H-terminated diamond(001)-(2×1), neutral Al atom on C's site, 1.01 nm² cell by r2SCAN+rVV10 → average Al–host bond length for Al in the second atomic layer 1.94 Å, average Al bond length to host neighbours, layer 3 (between dimer rows) 2.06 Å, average Al–host bond length, fourth atomic layer, between dimer rows 2.05 Å, mean bond length ⟨d(Al–host)⟩ for Al at a site in the 6th atomic layer 2.10 Å, d̄(Al–host), top layer, without the site's H 2.15 Å